Computed values

Task: estimate the the study of adsorption in HSE06+D4 (starting from r2SCAN's structures) result for the (001) surface of CuZn2GaTe4 in I-42m (slab: large).
Answer: adsorption energy of CO by HSE06+D4 -0.26 eV

Q: What does the study of adsorption in HSE06+D4 (starting from r2SCAN+rVV10's structures) give for Zr₃TeCl₇(112̄0) in No. 156?
A: The adsorption energy of CO by HSE06+D4 is -0.90 eV.

Task: estimate the the study of adsorption in HSE06+D4 (starting from r2SCAN's structures) result for Hf₄CN₂(001) in No. 15.
Answer: adsorption energy of CO by HSE06+D4 -3.926 eV

Task: estimate the the study of adsorption in HSE06+D4 (starting from r2SCAN's structures) result for the (0001) surface of MoCl3 in P-31c.
Answer: adsorption energy of CO by HSE06+D4 -0.09 eV

Q: What does the study of adsorption in HSE06+D4 (starting from r2SCAN+rVV10's structures) give for the (100) surface of CsI5 in Cmcm?
A: The adsorption energy of CO by HSE06+D4 is -0.22 eV.

Q: What does the study of adsorption in HSE06+D4 (starting from r2SCAN's structures) give for NdGaSb₂(116) in No. 122 (remark: on one of two sides that nearly tie)?
A: The adsorption energy of CO by HSE06+D4 is -0.70 eV.

Task: estimate the the study of adsorption in HSE06+D4 (starting from r2SCAN's structures) result for zinc-blende Ge₀.₅Si₀.₅(110).
Answer: adsorption energy of CO by HSE06+D4 -1.01 eV

Task: estimate the the study of adsorption in HSE06+D4 (starting from r2SCAN+rVV10's structures) result for the (010) surface of HgZn2Te3 in Cc.
Answer: adsorption energy of CO by HSE06+D4 -0.32 eV

Task: estimate the the study of adsorption in HSE06+D4 (starting from r2SCAN's structures) result for Nd₃MoO₇(101) in No. 19.
Answer: adsorption energy of CO by HSE06+D4 -1.42 eV

Task: estimate the the study of adsorption in HSE06+D4 (starting from r2SCAN's structures) result for Ga₂GeS(110) in No. 122.
Answer: adsorption energy of CO by HSE06+D4 -0.39 eV

Q: What does the study of adsorption in HSE06+D4 (starting from r2SCAN's structures) give for kesterite Ag₂ZnGeS₄(110) in No. 82?
A: The adsorption energy of CO by HSE06+D4 is -0.52 eV.

Task: estimate the the study of adsorption in HSE06+D4 (starting from r2SCAN+rVV10's structures) result for the (001) surface of Cs5P2I in I4/mcm.
Answer: adsorption energy of CO by HSE06+D4 -0.23 eV